Simulation summary

formula	symmetry	case	experimental value	functional	remark	result
zinc-blende gallium antimonide	F-43m, no. 216	Ga-site P (PGa)	-	r2SCAN+rVV10 with HSE06 band edges	an unsure finite-size correction; a charge may not be stable; spin-orbit coupling matters here, and is left out	E(+2/+1) - E$_{VBM}$ 0.16 eV; E$_{CBM}$ - E(+2/+1) 0.72 eV
Ge_S in a puckered GeS single layer without substrate	-	-	-	rev-vdW-DF2	an unsure charge correction; such values missed their lab check	E(+2/+1) - E$_{VBM}$ -0.59 eV; E$_{CBM}$ - E(+2/+1) 2.24 eV; defect level ε(+2/+1) with respect to the vacuum level -5.74 eV; E(-1/-2) - E$_{VBM}$ 2.04 eV; E$_{CBM}$ - E(-1/-2) -0.38 eV; defect level ε(-1/-2) with respect to the vacuum level -3.12 eV
diamond cubic Si	Fd-3m	interstitial Ti, net spin 3 μB at charge +1 and 2 μB at charge 0	Si (Fd-3m): defect level above the valence band = 0.89 eV (for Ti, donor (0/+), interstitial), defect level below the conduction band = 0.28 eV (for Ti, donor 0/+, interstitial)	HSE	this level is far from its measurements	E(+1/0) - E$_{VBM}$ 1.06 eV; E$_{CBM}$ - E(+1/0) 0.08 eV
cubic diamond (carbon)	-	Mg at an interstitial site (Mg$_{\mathrm{i}}$)	-	G₀W₀@r2SCAN + r2SCAN relaxation energies	the carriers may be the host's own; a lower state may be missing; the host's gap may be too narrow; not converged with the cell's size; not checked against measurements	E(+1/0) - E$_{VBM}$ 3.38 eV
monoclinic ZrO2	P21/c	K on Zr's site	-	DD-RSH-CAM	-	E(0/-1) - E$_{VBM}$ 2.14 eV; E$_{CBM}$ - E(0/-1) 4.14 eV; E(-1/-3) - E$_{VBM}$ 2.38 eV; E$_{CBM}$ - E(-1/-3) 3.91 eV
vanadium on Mo's site beside a vacancy of Te in free-standing monolayer 2H-MoTe$_2$	-	-	-	r2SCAN+rVV10	such values missed their lab check	E(+1/0) - E$_{VBM}$ -0.05 eV; E$_{CBM}$ - E(+1/0) 1.22 eV; defect level ε(+1/0) with respect to the vacuum level -5.12 eV; E(0/-1) - E$_{VBM}$ 0.53 eV; E$_{CBM}$ - E(0/-1) 0.64 eV; defect level ε(0/-1) with respect to the vacuum level -4.54 eV
sodium adatom on free-standing single-layer 1T-SnS$_2$	-	-	-	HSE	a shallow level, mostly set by the cell's size; depends on the cell's size; such values missed their lab check	E(+1/0) - E$_{VBM}$ 2.10 eV; E$_{CBM}$ - E(+1/0) 0.42 eV; defect level ε(+1/0) with respect to the vacuum level -5.34 eV
free-standing 2H-WSe$_2$ monolayer with Nb at the W site	-	-	-	HSE	depends on the cell's size; such values missed their lab check	E(+1/0) - E$_{VBM}$ -0.22 eV; E$_{CBM}$ - E(+1/0) 2.29 eV; defect level ε(+1/0) with respect to the vacuum level -5.69 eV; E(0/-1) - E$_{VBM}$ 0.51 eV; E$_{CBM}$ - E(0/-1) 1.57 eV; defect level ε(0/-1) with respect to the vacuum level -4.97 eV
free-standing hexagonal BN monolayer with one B atom replaced by Cu	-	-	-	r2SCAN+rVV10 with spin–orbit coupling	such values missed their lab check	E(0/-1) - E$_{VBM}$ 2.65 eV; defect level ε(0/-1) with respect to the vacuum level -3.39 eV
free-standing 1T-ZrSe$_2$ monolayer with F at the Se site	-	-	-	rev-vdW-DF2	a shallow level, mostly set by the cell's size; depends on the cell's size; such values missed their lab check	E(+1/0) - E$_{VBM}$ 0.32 eV; E$_{CBM}$ - E(+1/0) 0.13 eV; defect level ε(+1/0) with respect to the vacuum level -5.44 eV
3C-silicon carbide	-	Si-site Ir (IrSi)	-	G₀W₀@r2SCAN + r2SCAN relaxation energies	spin-orbit coupling matters here, and is left out; less sure for a partly filled d or f shell; a charge may not be stable; not converged with the cell's size; not checked against measurements	E(+2/+1) - E$_{VBM}$ -0.18 eV
β-gallium(III) oxide	C2/m, no. 12	Ga-site Cd (CdGa), Wyckoff letter i, multiplicity 4, bonded to 6 O, mean bond length 2.00 Å	-	DD-RSH-CAM	may be too shallow; the host's gap may be too wide; this method missed its lab check	E(0/-1) - E$_{VBM}$ 2.13 eV; E$_{CBM}$ - E(0/-1) 3.61 eV
FeSi-type RuSi	P213	interstitial Mo	-	r2SCAN with HSE06 band edges	an unsure finite-size correction; a lower state may be missing; spin-orbit coupling matters here, and is left out; less sure for a partly filled d or f shell; a level near a band edge may be too shallow; a charge may not be stable; this method missed its lab check	E(+3/+2) - E$_{VBM}$ 0.24 eV; E$_{CBM}$ - E(+3/+2) 0.50 eV
wurtzite AlN	P63mc	Hf on Al's site	-	HSE	spin-orbit coupling matters here, and is left out; less sure for a partly filled d or f shell; a lower state may be missing; the host's gap may be too narrow; this method missed its lab check	E(+1/0) - E$_{VBM}$ 4.94 eV; E$_{CBM}$ - E(+1/0) 0.66 eV
IGZO	P2/m, no. 10	complex of an O vacancy and Ga-site Al (VO–AlGa), ordered-cation cell, O site, neighbours 1 Ga + 3 In, d$_{avg}$ = 2.15 Å, M = 1 μB (q = +1), M = 0 μB (q = 0), metastable at q = 0	-	HISS	one charge is never the lowest (negative U); the pair isn't bound at some charges; this method missed its lab check	E(+1/0) - E$_{VBM}$ 3.51 eV; E$_{CBM}$ - E(+1/0) 0.53 eV
In4AsP3	P-43m	interstitial Mo, an ordered alloy	-	DD-RSH-CAM	a lower state may be missing; less sure for a partly filled d or f shell; this method missed its lab check	E(+3/+2) - E$_{VBM}$ 0.40 eV; E$_{CBM}$ - E(+3/+2) 0.78 eV
monoclinic hafnia	P2$_1$/c, no. 14	Hf-site Sn (SnHf)	-	DD-RSH-CAM	-	E(0/-2) - E$_{VBM}$ 5.28 eV; E$_{CBM}$ - E(0/-2) 1.50 eV
cubic STO	Pm-3m, no. 221	Si at an interstitial site (Si$_{\mathrm{i}}$)	-	r2SCAN with HSE06 band edges + a hydrogenic model with r2SCAN's band mass	a lower state may be missing; the host's gap is unsure	E(+4/+3) - E$_{VBM}$ 3.31 eV; E$_{CBM}$ - E(+4/+3) 0.02 eV; E(+3/+2) - E$_{VBM}$ 3.32 eV; E$_{CBM}$ - E(+3/+2) 0.01 eV; E(+2/+1) - E$_{VBM}$ 3.33 eV; E$_{CBM}$ - E(+2/+1) 0.00 eV
α-aluminum oxide	R-3c, no. 167	Al-site Ir (IrAl), total magnetization (μB): 1 for q = -1, 2 for q = -2	-	r²SCAN	one charge is never the lowest (negative U); the spin is unsure; this method missed its lab check	E(-1/-2) - E$_{VBM}$ 6.27 eV; E$_{CBM}$ - E(-1/-2) 0.88 eV
B-Nb2O5	C2/c	C on O's site, on the 8f site with 2 Nb neighbours at a mean 1.94 Å	-	HSE	the host's gap is unsure	E(+1/-2) - E$_{VBM}$ 3.35 eV; E$_{CBM}$ - E(+1/-2) 0.82 eV
wurtzite GaN	P63mc	Tc on Ga's site, in its lowest form at each charge	-	r²SCAN	not checked against measurements	E(+1/0) - E$_{VBM}$ 1.96 eV; rate of change with pressure of E$_T$ − E$_V$ for the (+1/0) level 0 meV/GPa; rate of change with pressure of E$_C$ − E$_T$ for the (+1/0) level 35 meV/GPa
interstitial Mo in Si-rich a-SiN:H (13 at.% H)	-	mean over the most stable site of each cell	-	r2SCAN+rVV10 on r2SCAN geometries	not checked against measurements; the glass is a bond-switching model; charge or spin leaves the guest in some cells; an electronic state is unsure; inside a band	E(+4/+3) - E$_{VBM}$ -1.45 eV; E(+3/+2) - E$_{VBM}$ -0.56 eV
rhombohedral antimony(III) telluride	-	Na at an interstitial site (Na$_{\mathrm{i}}$)	-	DD-RSH-CAM + a hydrogenic model with r2SCAN's band mass	an unsure finite-size correction; a lower state may be missing; spin-orbit coupling matters here, and is left out; this method missed its lab check	E(+1/0) - E$_{VBM}$ 0.28 eV; E$_{CBM}$ - E(+1/0) 0.00 eV
wurtzite beryllia	-	Be-site Zr (ZrBe)	-	G₀W₀@r2SCAN + r2SCAN relaxation energies	less sure for a partly filled d or f shell; a charge may not be stable; the host's gap may be too narrow; not converged with the cell's size; not checked against measurements	E(-1/-2) - E$_{VBM}$ 9.37 eV
gamma-indium monoselenide	-	Se-site F (FSe), lattice site of multiplicity 3 and Wyckoff letter a, bonded to 3 In, bond lengths averaging 2.65 Å	-	r2SCAN+rVV10 with HSE06 band edges	this method missed its lab check	E(+1/-1) - E$_{VBM}$ 0.84 eV; E$_{CBM}$ - E(+1/-1) 0.31 eV
α-aluminium fluoride	-	Al-site Cr (CrAl)	-	HSE	less sure for a partly filled d or f shell; the host's gap may be too narrow; this method missed its lab check	E(+1/0) - E$_{VBM}$ 2.18 eV; E$_{CBM}$ - E(+1/0) 8.35 eV; E(0/-1) - E$_{VBM}$ 7.91 eV; E$_{CBM}$ - E(0/-1) 2.62 eV
monoclinic arsenic selenide	P2$_1$/c, no. 14	As-site Hf (HfAs), Wyckoff position 4e, coordinated by 3 Se at 2.42 Å on average	-	r2SCAN+rVV10 with HSE06 band edges	spin-orbit coupling matters here, and is left out; less sure for a partly filled d or f shell; this method missed its lab check	E(+1/0) - E$_{VBM}$ 1.27 eV; E$_{CBM}$ - E(+1/0) 0.73 eV
c-indium(III) oxide	-	complex of an O vacancy and In-site Mg (VO–MgIn), lowest-energy configuration for each charge state	-	DD-r2SCAN	its two charges lie on unlike sites or axes; not checked against measurements	E(+2/+1) - E$_{VBM}$ 0.64 eV; rate of change with pressure of E$_T$ − E$_V$ for the (+2/+1) level -10 meV/GPa; rate of change with pressure of E$_C$ − E$_T$ for the (+2/+1) level 46 meV/GPa
anatase titania	-	H at an interstitial site (H$_{\mathrm{i}}$)	-	DD-RSH-CAM	this method missed its lab check	E(+1/0) - E$_{VBM}$ 4.35 eV; E$_{CBM}$ - E(+1/0) 0.31 eV
zircon (ZrSiO$_4$)	-	O-site H (HO)	-	DD-RSH-CAM	the carriers may be the host's own; this method missed its lab check	E(+1/0) - E$_{VBM}$ 6.45 eV; E$_{CBM}$ - E(+1/0) 1.53 eV
wurtzite ZnO	P63mc	N on O's site	ZnO (P63mc): defect level above the valence band = 1.45 eV (single crystal, for N, deep acceptor, N on O site, charge transition level, excitation photoluminescence)	G₀W₀@r2SCAN + r2SCAN relaxation energies	the host's gap may be too narrow; not converged with the cell's size; not checked against measurements	E(0/-1) - E$_{VBM}$ 1.58 eV
molybdenite (molybdenum disulphide)	P6$_3$/mmc, no. 194	Mo-site Bi (BiMo)	-	DD-RSH-CAM	spin-orbit coupling matters here, and is left out; this method missed its lab check	E(0/-1) - E$_{VBM}$ 0.49 eV; E$_{CBM}$ - E(0/-1) 0.98 eV